DFT results

At the HSE06 level, ordered Mg0.5Cd0.5Se0.5S0.5 (Pc) (remark: doubtful: it includes the strain energy of another functional's geometry) shows an energy of mixing from MgCdSe2 and MgCdS2 in the Pc structure of 20.65 meV/atom.
At the r²SCAN level, ZnNiNa2O4 (P2/m) (ε_[100] = -2.4%, uniaxial) shows a volume of 9.9 Å³ per atom.
At the r²SCAN level, Rh2Cr (P63/mmc) (ε_biax = -1% in the (11-20) plane) shows a density of states within about 0.2 eV of the Fermi level of 0.738 states/eV per atom, an energy relative to the unstrained cell of 4.797 meV/atom and a mean in-plane stress, positive in tension of -5.882 GPa.
According to LDA, Al2CuAg (P63mc) has a density of states within about 0.2 eV of the Fermi level of 0.232 states/eV per atom.